When the Cu-B pair (Cu_i–B_Si) in quartz (SiO2) [P3221] (charge 0, atom: Cu with 4 O at 2.00 to 2.41 Å and 1 B at 2.59 Å, part of the defect) is calculated with r2SCAN meta-GGA, the Bader charge of Cu (ground state) is 0.71 e.
When Cu incorporated on the N sublattice (CuN) in TaN [P-62m] is calculated with r2SCAN meta-GGA, the Bader charge of Cu is -1.13 e, the magnetic moment of Cu is 0 μB, the relaxation volume is 11.0 Å³, the shortest Cu-Ta distance is 2.23 Å and the shortest Cu-N distance is 2.85 Å.